Calculated properties

We ran DFT (PBEsol) on Nb11W (Immm) and found that its mean density of states in a window of roughly ±0.4 eV centred on EF is 1.301 states/eV per atom, its VRH shear modulus G is 32.68 GPa, its E_VRH is 92.74 GPa, its Poisson's ratio (Voigt–Reuss–Hill average) is 0.419, its longitudinal wave velocity of the polycrystalline aggregate is 4.934 km/s and its speed of sound (shear waves, polycrystal) is 1.842 km/s.

When a neutral V-on-Mo antisite (site 1 of 4) in V3Mo5N8 (P2/m) (32-atom cell) is calculated with BLYP, the mean density of states in a window of roughly ±0.4 eV centred on EF is 0.352 states/eV per atom.

We ran r2SCAN+rVV10+SOC on the Li(Rh)^{0} defect in full-Heusler LiRhGa2 (64-site supercell) and found that its mean density of states in a window of roughly ±0.4 eV centred on EF is 0.323 states/eV per atom.

We ran DFT (PBEsol) on the Ge(Pd)^{0} defect (site 1 of 3) in tetragonal Ca2ScPd4Ge3 (P-4m2) (30-site supercell) and found that its mean density of states in a window of roughly ±0.4 eV centred on EF is 0.535 states/eV per atom.

We ran r2SCAN+SOC on monoclinic LaZnAl (C2/m) and found that its mean density of states in a window of roughly ±0.4 eV centred on EF is 0.488 states/eV per atom.

We ran OFR2 on Ru substituting for In in phi-AgIn2 (I4/mcm) (6.25% Ru) and found that its mean density of states in a window of roughly ±0.4 eV centred on EF is 0.434 states/eV per atom.

We ran HSE03 on the H(N) defect (site 2 of 3) in hexagonal Nb4VN5 (P-6m2) (substitution level 1/20) and found that its mean density of states in a window of roughly ±0.4 eV centred on EF is 0.180 states/eV per atom.

We ran HSE12s on a neutral Al vacancy (site 4 of 6) in RuCoCu2Al6 (P3m1) (40-atom cell) and found that its mean density of states in a window of roughly ±0.4 eV centred on EF is 0.308 states/eV per atom.